First-principles data

alpha-Al2O3 (space group R-3c), interstitial Au, charge +1 | DFT-r2SCAN (remark: such values missed their lab check, which had only other elements) | initial-state ΔBE(Al 2p) vs. defect-free crystal (single atom at r = 1.5 Å from defect center) 0.87 eV | initial-state ΔBE(Al 2p) vs. defect-free crystal (single atom at r = 2.4 Å from defect center) 0.64 eV | initial-state ΔBE(Al 2p) vs. defect-free crystal (single atom at r = 2.5 Å from defect center) 0.57 eV | initial-state ΔBE(Al 2p) vs. defect-free crystal (single atom at r = 3.1 Å from defect center) 0.45 eV | initial-state ΔBE(Al 2p) vs. defect-free crystal (single atom at r = 3.8 Å from defect center) 0.76 eV